First-principles data

In<sub>2</sub>AlAs<sub>3</sub> in P-3m1 by MS1 (remark: doubtful: it includes the strain energy of another functional's geometry) -> ΔH<sub>f</sub> -0.10 eV per atom
W<sub>3</sub>NbMo<sub>2</sub>Pt<sub>2</sub> in I2<sub>1</sub>2<sub>1</sub>2<sub>1</sub> by PBEsol -> ΔH<sub>f</sub> -0.09 eV per atom